Computed values

## bare W(110), surface W atom (bonded to 10 W, and to O and C of the adsorbate; 0.1 Å above the adsorbate-free surface's top heavy atom; one of 2 alike) beside reacted Mo(CO)6 (split into C5MoO5 (on W) and CO (on W)), coverage 0.88 per nm²
r2SCAN+rVV10 results
remark: other products may be lower
W-W bond length (min): 2.74 Å
largest bond length d(W–W): 3.19 Å
substrate–adsorbate bond distance d(W–O): 2.04 Å
substrate–adsorbate bond distance d(W–C): 2.19 Å